## fourfold-coordinated vacancy in HfO2 at Δμ(O) = −4.33 eV
HSE06 hybrid DFT results
remark: Fermi level 2 eV below the conduction edge
E_form: 2.22 eV